DFT results

- CaIrZn2 in Cmcm, orthorhombic: hybrid DFT (HSE06) density of states within about 0.4 eV of the Fermi energy 0.365 states/eV per atom, highest Gamma-point phonon wavenumber of the calculated cell 207.5 cm⁻¹
- TaMoSe4, neutral Ta on the Mo site in a sheet, 36-atom simulation cell: MS0 density of states within about 0.4 eV of the Fermi energy 0.456 states/eV per atom
- V6GeSb in Pm-3, cubic: DFT (LDA) density of states within about 0.4 eV of the Fermi energy 1.204 states/eV per atom
- Ti3AlC2 in P63/mmc, O substituting for C, 1 in 16: DFT (LDA) density of states within about 0.4 eV of the Fermi energy 0.342 states/eV per atom
- V16SiC4 in C2/m, monoclinic: DFT (r2SCAN) density of states within about 0.4 eV of the Fermi energy 0.723 states/eV per atom
- WMoPt2 in P4/mmm, tetragonal: vdW-DF2 density of states within about 0.4 eV of the Fermi energy 0.804 states/eV per atom
- La5Ag2Sn in I4/mcm: mBEEF density of states within about 0.4 eV of the Fermi energy 1.199 states/eV per atom
- ScZrNi2 in Fm-3m, cubic: WC density of states within about 0.4 eV of the Fermi energy 0.925 states/eV per atom